According to PBE0-D3(BJ)//ωB97X-D3(BJ), the reactant complex of the gas-phase ligand exchange VOCl3 + AlI3 → VOCl2I + AlClI2 (singlet) (remark: not checked against measurements) has an enthalpy at 298 K relative to the separated reactants of -62.0 kJ/mol.
According to PW6B95-D3(BJ)//ωB97X-D3(BJ), the reactant complex of the gas-phase protolysis In(NH2)2F + NH3 → In(NH2)3 + HF (singlet) (remark: not checked against measurements) has an enthalpy at 298 K relative to the separated reactants of -83.4 kJ/mol.
According to ωB97M-V//ωB97X-D3(BJ), the product complex of the gas-phase ligand exchange Co(Me-amd)2 + Zn(C2H5)2 → Co(Me-amd)(C2H5) + Zn(Me-amd)(C2H5) (quartet; Me-amd: N,N'-dimethylacetamidinate) (remark: not checked against measurements) has an enthalpy at 298 K relative to the separated reactants of -81.5 kJ/mol.
At the ωB97M-V//ωB97X-D3(BJ) level, the reactant complex (RC) of the silylation MoCl4(g) + Si2Cl6(g) → Mo(SiCl3)Cl3(g) + SiCl4(g) (multiplicity = 3) (remark: not checked against measurements) shows an enthalpy at 298 K relative to the separated reactants of -10.9 kJ/mol.
At the ωB97M-V//ωB97X-D3(BJ) level, the product complex of the gas-phase silylation MoCp2Cl2 + SiH4 → Mo(SiH3)CpCl2 + CpH (2S+1 = 1) (remark: not checked against measurements) shows an enthalpy at 298 K relative to the separated reactants of 51.0 kJ/mol.
According to PW6B95-D3(BJ)//ωB97X-D3(BJ), an intermediate of the gas-phase oxidative addition Rh(hfac)(CO) + CH4 → RhH(hfac)(CH3)(CO) (singlet, with both the old and the new bonds; hfac: hexafluoroacetylacetonate) (remark: not checked against measurements) has an enthalpy at 298 K relative to the separated reactants of -60.8 kJ/mol.
According to ωB97M-V//ωB97X-D3(BJ), the ZrHCl3···GeH3Cl product complex formed by gas-phase ligand exchange between ZrCl4 and GeH4 (2S+1 = 1) (remark: not checked against measurements) has an enthalpy at 298 K relative to the separated reactants of 96.3 kJ/mol.
According to ωB97M-V//ωB97X-D3(BJ), the reactant complex of the gas-phase abstraction WH2Cp2 + F → WHCp2 + HF (doublet state) (remark: not checked against measurements; strong spin-orbit coupling is left out) has an enthalpy at 298 K relative to the separated reactants of -246.4 kJ/mol.